First-principles data

MgZnO2 [R-3m] (under biaxial strain of +2% in the (0001) plane, other dimensions fixed) was studied in RPBE, where its CBM effective mass equals 0.24 mₑ.
Ca2TiSnO6 [Fm-3m] was studied in rigid-ion Morse (force field) (remark: doubtful: the cell is unstable against strain in DFT), where its polycrystalline longitudinal sound velocity equals 7.941 km/s, its speed of sound (shear waves, polycrystal) equals 4.519 km/s and its Debye temperature (elastic) equals 650.8 K.
Within rev-vdW-DF2, MoCrTe4 [P-6m2] (+0.75% shear strain between [11-20] and [1-100]) is found to have a mean density of states in a window of roughly ±0.2 eV centred on E_F of 0.410 states/eV per atom, a spin polarisation in the vicinity of the Fermi level of 67.45 %, a largest single-site spin moment (m_max) of 2.308 μB, a strain-induced change in total energy of 0.130 meV/atom and a τ of 0.233 GPa.
Ga7AlP3As5 [Cm] ((001) in-plane biaxial strain of -1.6%) was studied in PET-OMAD-S+D3(BJ) (machine-learned potential), where its strain-induced change in total energy equals 4.285 meV/atom and its mean in-plane stress (negative in compression) equals -2.094 GPa.